A Zn atom (bonded to 4 O; 3.11 Å from the defect) at an O vacancy holding one H (charge +1; as H on metal; the missing O was bonded to 1 In and 2 Ga; nearest metals Ga at 1.9 Å, Ga at 2.1 Å, In at 2.3 Å, Zn at 2.8 Å and Zn at 3.1 Å) in amorphous InGaZnO4 was studied in r²SCAN (remark: such values missed their lab check; a learned potential made the glass; includes a lasting rearrangement of the glass), where its zinc-67 quadrupolar coupling C_Q equals -25.7 MHz and its electric-field-gradient (EFG) asymmetry η equals 0.67.